First-principles data

## a free-standing (101) film of 4 cation layers cut from polar orthorhombic (Pca21) ZrO2, polar axis c, 1×2 cell, with 1 × (O²⁻ added on the positive face and O²⁻ taken off on the negative face) per 74 Å² cell
r²SCAN+rVV10 results
remark: the same calculation in HSE06 missed its lab check; it may have no barrier to the lower form; only metastable; the k-mesh can miss a band edge
depth of the bulk valence band maximum below the vacuum level of the positive polar face: 6.85 eV
E<sub>vac</sub> − E<sub>VBM</sub>(bulk) at the negative polar surface: 6.88 eV